DFT results

Formula  System  Functional  Bond length from Sn to the ligand's O on N [Å]  Bond length from Sn to hydroxide [Å]  Shortest bond length from Sn to water [Å]  Longest bond length from Sn to water [Å]
aqueous [Sn(NH2OH)(OH)(H2O)2]⁺  distorted seesaw, singlet, ligand bound by 1 O on N, protonated at amine N; ligand, in any protonation state: hydroxylamine  B3LYP-D4/C-PCM with no outer waters  2.202  2.104  2.532  2.575